Computed values

DFT (LDA) run on Cu3Au-type PbPd3, compare: elements finished: calculated LDA band gap = 0.00 eV
DFT (LDA) run on Cu4Y3Si4 in Immm, compare: mixture finished: calculated LDA band gap = 0.00 eV
DFT (LDA) run on PbRh3B in Pm-3m, compare: mixture finished: calculated LDA band gap = 0.00 eV